First-principles data

Mg14InSn intermetallic [P4/mmm] | r2SCAN | imaginary part of the interband dielectric function at 0.5 eV 116 | imaginary part of the interband dielectric function at 0.75 eV 82 | imaginary part of the interband dielectric function at 1 eV 55 | imaginary part of the interband dielectric function at 1.25 eV 38 | imaginary part of the interband dielectric function at 1.5 eV 28 | imaginary part of the interband dielectric function at 2 eV 14
Li2Tl [Cmcm] | r2SCAN | imaginary part of the interband dielectric function at 0.5 eV 29 | imaginary part of the interband dielectric function at 0.75 eV 27 | imaginary part of the interband dielectric function at 1 eV 22 | imaginary part of the interband dielectric function at 1.25 eV 15 | imaginary part of the interband dielectric function at 1.5 eV 19 | imaginary part of the interband dielectric function at 2 eV 12
Mg2Co3P (magnesium cobalt phosphide) [P63/mmc] | r2SCAN | imaginary part of the interband dielectric function at 3 eV 15 | imaginary part of the interband dielectric function at 5 eV 8.9
Sr2Pd3Ga2 intermetallic [C2/m] | r2SCAN | imaginary part of the interband dielectric function at 0.5 eV 43 | imaginary part of the interband dielectric function at 0.75 eV 36 | imaginary part of the interband dielectric function at 1 eV 31 | imaginary part of the interband dielectric function at 1.25 eV 20 | imaginary part of the interband dielectric function at 1.5 eV 15 | imaginary part of the interband dielectric function at 2 eV 9.1
ScPd8Al2 intermetallic [Immm] | r2SCAN | imaginary part of the interband dielectric function at 0.5 eV 59 | imaginary part of the interband dielectric function at 0.75 eV 44 | imaginary part of the interband dielectric function at 1 eV 36 | imaginary part of the interband dielectric function at 1.25 eV 27 | imaginary part of the interband dielectric function at 1.5 eV 25 | imaginary part of the interband dielectric function at 2 eV 20
Ti4CuC2 (titanium copper carbide) [Cmcm] | r2SCAN | imaginary part of the interband dielectric function at 3 eV 14 | imaginary part of the interband dielectric function at 5 eV 9.4
Ni5B2 [C2/c] | r2SCAN | imaginary part of the interband dielectric function at 3 eV 11 | imaginary part of the interband dielectric function at 5 eV 8.1
CaRu4Ge6 [I-42m] | r2SCAN | imaginary part of the interband dielectric function at 0.5 eV 66 | imaginary part of the interband dielectric function at 0.75 eV 24 | imaginary part of the interband dielectric function at 1 eV 16 | imaginary part of the interband dielectric function at 1.25 eV 15 | imaginary part of the interband dielectric function at 1.5 eV 16 | imaginary part of the interband dielectric function at 2 eV 14
Zr2AuZn2 intermetallic [P4/mbm] | r2SCAN | imaginary part of the interband dielectric function at 3 eV 10 | imaginary part of the interband dielectric function at 5 eV 8.4
Pd7SnSb2As2 [I4/mmm] | r2SCAN | imaginary part of the interband dielectric function at 0.5 eV 44 | imaginary part of the interband dielectric function at 0.75 eV 44 | imaginary part of the interband dielectric function at 1 eV 52 | imaginary part of the interband dielectric function at 1.25 eV 48 | imaginary part of the interband dielectric function at 1.5 eV 40 | imaginary part of the interband dielectric function at 2 eV 23
YCo2SnC (yttrium cobalt tin carbide) [Cmcm] | r2SCAN | imaginary part of the interband dielectric function at 3 eV 12 | imaginary part of the interband dielectric function at 5 eV 8.4
RhIrZn2 intermetallic [Fm-3m] | r2SCAN | imaginary part of the interband dielectric function at 3 eV 12 | imaginary part of the interband dielectric function at 5 eV 4.7
CaNiAs2 (calcium nickel arsenide) [I4/mmm] | r2SCAN | imaginary part of the interband dielectric function at 0.5 eV 133 | imaginary part of the interband dielectric function at 0.75 eV 40 | imaginary part of the interband dielectric function at 1 eV 18 | imaginary part of the interband dielectric function at 1.25 eV 15 | imaginary part of the interband dielectric function at 1.5 eV 11 | imaginary part of the interband dielectric function at 2 eV 8.8
Sr2MgIr4Sb3 (strontium magnesium iridium antimonide) [P-4m2] | r2SCAN | imaginary part of the interband dielectric function at 0.5 eV 45 | imaginary part of the interband dielectric function at 0.75 eV 35 | imaginary part of the interband dielectric function at 1 eV 33 | imaginary part of the interband dielectric function at 1.25 eV 22 | imaginary part of the interband dielectric function at 1.5 eV 16 | imaginary part of the interband dielectric function at 2 eV 16
Ba2Nd2Co4O11 (barium neodymium cobalt oxide) [P2/m] | r2SCAN+U | imaginary part of the interband dielectric function at 0.5 eV 3.0 | imaginary part of the interband dielectric function at 0.75 eV 3.5 | imaginary part of the interband dielectric function at 1 eV 3.6 | imaginary part of the interband dielectric function at 1.25 eV 2.3 | imaginary part of the interband dielectric function at 1.5 eV 3.6 | imaginary part of the interband dielectric function at 2 eV 3.7
Au2PbBi [Amm2] | r2SCAN | imaginary part of the interband dielectric function at 3 eV 13 | imaginary part of the interband dielectric function at 5 eV 4.8